Simulation summary

r²SCAN run on AlN7O2RaSi5(001) surface [P1] (remark: may be polar) finished: γ_surf = 2.47 J m⁻²
r²SCAN run on Al4Co5Si [P4/mmm] finished: density ρ = 6.44 g/cc, energy above the convex hull of competing phases = 15 meV/atom, cohesive energy = 4.78 eV atom⁻¹, DOS at EF = 0.31 per eV per atom
r²SCAN+U run on BeMgTe2 [I-42d] finished: compression modulus = 47 GPa
r²SCAN run on Ca2PdSi [Amm2] finished: calculated band gap = 0.00 eV
r²SCAN+rVV10 run on Ba5Ga6O14 [Cmc2_1] finished: volume = 16.0 Å³/atom
derived from the RPA on the spins' coupling (on r²SCAN+U's orbitals) run on mullite-type Bi2Fe4O9 finished: RPA stabilisation of the most favourable antiparallel state with respect to the ferromagnet = 191 meV per magnetic atom
r²SCAN run on Ba2Nb5O9(201) surface [P4/mmm] finished: γ_surf = 1.47 J m⁻²
the RPA on formation and cohesion (on r²SCAN's orbitals) run on Sr3MgTa2O9 (strontium magnesium tantalate) [P-3m1] finished: RPA cohesive energy = 6.25 eV atom⁻¹, formation energy from exact exchange plus RPA correlation (EXX+RPA) = -3.306 eV atom⁻¹
r²SCAN run on Fe4Ni(431) surface [I4/m] finished: γ_surf = 2.59 J m⁻²
r²SCAN+DMFT at 600 K with a fixed double counting run on Fe4LaSb12 [Im-3] finished: proportion of states on the magnetic ions at the poorer edge of the DMFT band gap, defined as 0 if the gap is absent or set by a broad band = 0.00 %
HSE run on Sr3Al2O6 (tristrontium aluminate) [C2/m] finished: calculated band gap = 4.54 eV; vs experimental value: Sr3Al2O6 (Pa-3): band gap = 6.3 eV
diffusion Monte Carlo on cohesion (with LDA's fixed nodes) run on CaMg2P2 [P-3m1] finished: cohesive energy E_coh from diffusion quantum Monte Carlo = 3.46 eV atom⁻¹